Computed values

[LC-ωPBE-D3(BJ)/SMD//B3LYP-D4] silicon–hydrogen bond hydrolysis in SiHF2-H by liquid water, 3 further explicit waters, in pure water, associative path (remark: this method missed its lab check; a structure keeps a stray imaginary mode): ΔG(separated reactants → intermediate adduct) at 25 °C = 17.9 kJ mol⁻¹
[r2SCAN-D4/SMD//B3LYP-D4] the aqueous cleavage of the In-O bond of In(OH)2(H2O)-OIn(OH)2(H2O) (a cluster model of In2O3) by HBr, 3 further explicit waters, etchant at 1 mol/L, its parts already together, a path on which the metal first binds the new group (remark: this method missed its lab check; a structure keeps a stray imaginary mode; includes the metal's uptake of water; the metal may hold too few waters; forms with a further bridge, which can be much lower, were left out): ΔG(INT) relative to isolated reactants (bond unbroken, new metal-bound group other than H₂O, T = 25 °C) = -124.0 kJ mol⁻¹
[PBE0-D3(BJ)/SMD//B3LYP-D4] HCl attack on a Si(OH)3-OSiH3 cluster representing SiO2 with Si–O bond rupture in aqueous medium, 3 further explicit waters, etchant at 1 mol/L, its parts already together, associative path (remark: this method missed its lab check; a structure keeps a stray imaginary mode): ΔG(separated reactants → intermediate adduct) at 25 °C = 78.6 kJ mol⁻¹
[ωB97M-V/SMD//B3LYP-D4] the aqueous cleavage of the Si-Si bond of SiH-Si at a corner of a ten-atom cage cut from silicon and capped with H, as on a (111) face (a cluster model of silicon) by HF, 3 further explicit waters, etchant at 1 mol/L, associative path (remark: this method missed its lab check; a structure keeps a stray imaginary mode): ΔG(separated reactants → intermediate adduct) at 25 °C = 83.4 kJ mol⁻¹
[r2SCAN-D4/SMD//B3LYP-D4] aqueous Si(SiH3)3–Br + H3O⁺ acid hydrolysis reaction (Si–Br cleavage, cluster model of Si following a halogen etch), 3 further explicit waters, etchant at 1 mol/L, associative path (remark: this method missed its lab check; probably too high, as the hydronium must stay beside the bond): ΔG(separated reactants → intermediate adduct) at 25 °C = 63.1 kJ mol⁻¹, Gibbs energy ΔG of the post-reactive complex relative to the reactants at infinite separation (25 °C) = 53.7 kJ mol⁻¹